First-principles data

| Compound | Symmetry | Case | Functional | Remark | Result |
|---|---|---|---|---|---|
| zinc blende GeSi | F-43m, no. 216 | silicon-site antimony next to germanium-site phosphorus, an ordered alloy, charge +1, spin 1/2, about C3v symmetry, nucleus: P with 3 Si at 2.29 Å and 1 Sb at 2.76 Å, part of the defect and with the most spin | DD-PBE0 on HSE06 geometries | - | net spin on the atom (in its Voronoi cell) 0.228 electrons |
| otherwise H-terminated AlN(0001) | - | reaction Cl* + H* → HCl(g) (recombinative desorption) at two neighbouring top atoms (Al-Cl and Al-H), H on three top atoms in four, 1.00 nm² cell | ωB97M-V//r²SCAN+rVV10 | not checked against measurements | reaction energy (to the separated products) 4.60 eV |